DFT results

Q: What does r2SCAN give for NiMoAs2 (P6_3/mmc)?
A: The density of states N(E) averaged over approximately E_F ± 0.4 eV is 0.394 states/eV per atom.